Calculated properties

Crystal  Space group  Case  Theory  Remark  CBM effective mass [m_0]  experimental value
CaTiF6 (calcium fluorotitanate)  Fm-3m  +2% biaxial strain in the (001) plane, other dimensions held  HSE06  doubtful  5.09  -
TlK2PO4  Imm2  -  r2SCAN+D3(BJ)  doubtful  1.02  -
BaSe2Mo2O11  Cmc21  +2.25% biaxial strain in the (010) plane  PBEsol  -  2.18  -
NiMnSe2O8  P-3m1  -  HSE12s  not the ground state  0.41  -
Mg3Al2SiO8  Cm  -0.5% biaxial strain in the (010) plane  HLE16  -  0.46  -
PbS (lead sulphide)  P6_3mc  -  r2SCAN+rVV10  -  0.20  PbS (Fm-3m): electron mass 0.1 m_e
BSb (boron antimonide)  P4_2/mnm  +2.4% shear strain between [110] and [001]  PBEsol  -  0.36  -
C5BCl2MnO5  Fdd2  -  optB88-vdW  -  2.00  -
SnZnNa2Se4  I-42m  at 4 GPa  LMBJ  -  0.52  -
Zn4Pb3Se7  Cm  -  SG4  -  0.75  -
CsHI2  I4/mcm  -1% uniaxial strain along [100]  PBEsol  -  0.71  -
B2 strontium sulphide  -  at 1.5 GPa  LDA  -  0.33  -